| Compound | Case | Method | Remark | Shortest Si–Ni bond length [Å] | Maximum Si–Ni bond length [Å] | Silicon–silicon bond length [Å] | Si(surface)-Cl(adsorbate) bond distance [Å] |
|---|---|---|---|---|---|---|---|
| clean NiSi(010) slab (Miller indices referred to the Pnma cell with b shortest) | surface Si atom (bonded to 4 Ni and Si, and to Cl of the adsorbate; 0.1 Å above the adsorbate-free surface's top heavy atom) beside reacted SiHCl3 (split into Cl2HSi (on Ni and Si) and Cl (on Si)), coverage 0.89 per nm² | r²SCAN+rVV10 | the thin slab distorts; the surface is metastable, as it has a lower form; other products may be lower | 2.26 | 2.45 | 2.48 | 2.11 |